First-principles data

* YAG (Y3Al5O12) (Ia-3d, no. 230), substitutional Be impurity at the Y site (Be_{Y}): HSE06 hybrid DFT (remark: this charge state isn't settled) shortest Be–O separation, defect charge -1 1.59 Å, displacement of Be from the lattice site in charge state -1 1.28 Å
* surface reaction MoH2* + H* → MoH* + H2* on the Si-terminated Mo5Si3(110) surface: optB88-vdW//rev-vdW-DF2 (remark: the same calculation in rev-vdW-DF2 missed its lab check; a much lower path may exist) activation energy relative to the separately adsorbed reactants 1.95 eV